At the r²SCAN level, an O atom (bonded to 1 In and 2 Ga; 3.68 Å from the defect) at an O vacancy (charge +2; the missing O was bonded to 1 In and 2 Zn; nearest metals Zn at 1.9 Å, Zn at 2.3 Å, In at 2.4 Å, Zn at 3.3 Å and In at 3.3 Å) in a-InGaZnO4 (cooling rate 270 K/ps) (remark: not checked against measurements; a learned potential made the glass; without the cell's charged background, about 0.2 eV higher per unit of positive charge; with the core hole its sign may differ) shows an O 1s binding energy shift in the initial-state approximation, relative to the O mean in the pristine film of 0.46 eV and an initial-state chemical shift of the O 1s XPS binding energy from the same atom's defect-free value of 0.19 eV.
According to RPBE, a 5-atom Mn cluster on bare TiN(111), ending in Ti (unreacted with the surface) (remark: the same calculation in r2SCAN+rVV10 missed its lab check; the slab's magnetism may be an artefact) has an energy of the heaped or upright form less the flat-lying form of 0.88 eV.
According to RPBE, S diffusion in fcc Cu (bulk) (remark: the same calculation in r2SCAN missed its lab check) has an E_m of the substitutional S–Cu vacancy pair of 0.64 eV.
At the r²SCAN ΔSCF on r²SCAN+rVV10 geometries level, a Cl atom (in BCl2; bonded to B; one of 2 alike) of reacted BCl3 (split into BCl2F (with F from the slab, with no bond to the surface) and Cl (on Si)) on Si(100)-(2×1), with one F on each dimer atom (coverage 0.85 per nm²) (remark: its lab check passed, but had no case like this; other products may be lower) shows a Cl 2p3/2 binding energy (referenced to the vacuum level of the adsorbate-free surface, calibrated to one measured line) of 206.08 eV.
According to r²SCAN, the 180° DW on (010) in o-HfO2 (Pca21) (Pbca-type wall configuration (polar layers in register, tetragonal pattern reversed) at a biaxial strain of -1% across the polar axis) (remark: not checked against measurements; a lower form on the path isn't counted) has a domain wall formation energy (DWE) of -48.8 mJ/m² and an activation energy for concerted one-step motion of the full wall with oxygen crossing the cation plane of 233.6 mJ/m².
According to vdW-DF2, Hf(NMe2)4 adsorbed on Ru(0001), with a quarter layer of O in hcp hollows (2×2) (adsorbed as the whole molecule, 0.99 per square nanometre) has a min. d(Hf–O), adsorbate Hf to surface O of 2.19 angstrom.
At the LAK on r²SCAN geometries level, an O atom (neighbours Zn at 1.91 Å (which has 4 O), Zn at 1.96 Å (4 O), Zn at 2.00 Å (4 O), Zn at 2.11 Å (4 O); 3.46 Å from the defect) at an O vacancy holding one H (charge +1; as H on metal; the missing O was bonded to 4 Zn; nearest metals Zn at 2.1 Å, Zn at 2.3 Å, Zn at 2.4 Å, Zn at 2.6 Å and Zn at 3.3 Å) in amorphous phase of In-Ga-Zn-O with 1:1:4 cation stoichiometry (remark: such values missed their lab check; a learned potential made the glass; includes a lasting rearrangement of the glass) shows a ¹⁷O QCC (C_Q) of 1.81 MHz and a η_Q of 0.22.
According to r²SCAN+rVV10 on r²SCAN geometries, cleavage fracture on (100) planes in AlIr (#221) (cleavage between adjacent Al and Ir planes spaced 1.50 Å apart) (remark: not checked against measurements) has an ideal work of separation to form two surfaces relaxed with (1×1) periodicity of 7.11 J/m^2, a rigid decohesion energy (sum over both surfaces, no relaxation) of 7.62 J/m^2 and a rigid-block cohesive strength estimated at the separation of maximum traction in r2SCAN of 38.7 GPa.
At the LDA level, wurtzite GaN co-doped with Ca (8.33% of cation sites) and Si (8.33% of cation sites) ((0001)-oriented film at -2% biaxial strain, single Ga40Ca4Si4N48 special quasirandom structure) (remark: not checked against measurements) shows a low-frequency dielectric constant for E ⊥ c, clamped cell of 9.77 and a clamped static relative permittivity along the c axis of 11.10.
According to HSE06, V_O near the orthorhombic Hf0.5Zr0.5O2(100)/amorphous SiO2 interface (0.7 Å into the orthorhombic Hf0.5Zr0.5O2 from interface 1, total charge 0, reaction: the O vacancy + H2 → 2 H on its cations) (remark: one path at one site in one model; the H2 is bound to the site; a doubtful saddle; no saddle lies above both ends; more than one step, with one saddle converged; not checked against measurements) has an E_TS − E_FS of 2.05 eV.
At the harmonic transition-state theory on optB88-vdW//rev-vdW-DF2 level, the reaction MoCp(CO)2* → MoCp(CO)* + CO* on Mo(111) (remark: the same calculation in rev-vdW-DF2 missed its lab check on barriers; the saddle has no imaginary mode on a rigid slab) shows a lg(k_fwd/s⁻¹) at 200 °C of 10.7, a lg(k_fwd/s⁻¹) at 300 °C of 11.3, a lg(k_fwd/s⁻¹) at 400 °C of 11.6 and a log10 of the reverse rate constant in s⁻¹ at 300 °C, per site at unit coverages of 8.7.
At the CCSD(T)//ωB97X-D3(BJ) level, the loss of H⁻ from NH2F on gas-phase electron attachment to leave neutral NHF (remark: not checked against measurements) shows a 0 K thermochemical limit for the reaction of 3.10 eV.